Calculated properties

Crystal, Space group, Case, Functional, Remark, Formation energy [eV per atom], experiment
cesium tin(IV) iodide double perovskite, -, -, PBEsol+D3(BJ), -, -1.65, -
r-boron nitride, -, -, rVV10, -, -1.33, "formation enthalpy -247.6 kJ/mol (r-BN (rhombohedral), 298 K, derived from measured w-BN to r-BN transformation enthalpy, transformation enthalpy calorimetry)"
orthorhombic Al2Ga2MgZnO8, Imm2, -, PBE+D3(BJ), doubtful: it includes the strain energy of another functional's geometry, -2.42, -
MnP-type nickel germanide, -, -, GGA-PBE, doubtful: it includes the strain energy of another functional's geometry, -0.22, -
PtPd2NiSi4, Pm, -, PW91, doubtful: it includes the strain energy of another functional's geometry, -0.51, -
Ge2SSe, Pmc21, "sheet, 1 layer", DFT-LDA, doubtful: it includes the strain energy of another functional's geometry, -0.16, -
C15 HfNi2, Fd-3m, -, vdW-DF-C09, -, -0.51, -
Zn3P2S8, P-4n2, -, GGA-PBE, -, -0.57, -
orthorhombic GeSiO4, Cmmm, -, WC, doubtful: it includes the strain energy of another functional's geometry, -2.20, -
orthorhombic Ba2YScSe5, Cmc2_1, -, PET-MAD-S 1.6 (machine-learned potential), -, -2.25, -
monoclinic GaAl2N3, Cm, -, PBE+D3, doubtful: it includes the strain energy of another functional's geometry, -1.17, -
In8Sb3PAs4, R3m, -, PET-OMAD-S (machine-learned potential), -, -0.13, -
orthorhombic SnAl2O4, Ama2, -, r²SCAN, -, -2.68, -
rhombohedral Sn3S5Se, R3, "2D sheet, 1 layer", PET-OMat-S+D3(BJ) (machine-learned potential), -, -0.44, -
hexagonal TiSSe, P6_3mc, "2D sheet, 1 layer", DFT-LDA, doubtful: it includes the strain energy of another functional's geometry, -1.12, -
tetragonal NaAgSc2Te2Se2, P4/mmm, -, GGA-PBE, -, -0.97, -
orthorhombic BiTaNbGe2Sb, Imm2, -, PBE+rVV10L, doubtful: it includes the strain energy of another functional's geometry, -0.17, -
PbSnSTe, Pmmn, -, GGA-PBE, -, -0.38, -
rhombohedral ScInN2, R-3m, -, r²SCAN, doubtful: it includes the strain energy of another functional's geometry, -1.05, -
schafarzikite-type zinc antimonite, -, -, GGA-PBE, -, -1.31, -
Al5InTe3Se3, -, 2D sheet, r²SCAN, -, -0.61, -
rhombohedral antimony telluride (Sb2Te3), R-3m, "2D sheet, 1 layer", PBE+D3(BJ), -, -0.03, -
monoclinic Fe6CoPtPd2Ni2, Cm, -, PET-OMat-S (machine-learned potential), -, -0.06, -
monoclinic WVS4, C2/m, -, r2SCAN+D3(BJ)-ATM, -, -1.03, -
Ga3AlIn2N6, P31m, -, RPBE, doubtful: it includes the strain energy of another functional's geometry, -0.19, -
FeCoNiPt, Imm2, -, PET-OMat-S (machine-learned potential), -, -0.09, -
Ti4Al2CN, P-3m1, -, DFT-LDA, doubtful: it includes the strain energy of another functional's geometry, -1.12, -
monoclinic TiNb5W2C4, Pm, -, GGA-PBE, doubtful: it includes the strain energy of another functional's geometry, -0.50, -
monoclinic Ga3AlInAsSb4, Cm, -, GGA-PBEsol, -, -0.14, -
orthorhombic NaLiAg2Cl4, Pmm2, -, GGA-PBE, -, -1.16, -
trigonal ZrAsBr, P3m1, -, PBE+D3(BJ), -, -1.00, -
CsK3Se5S, P1, -, GGA-PBEsol, -, -0.81, -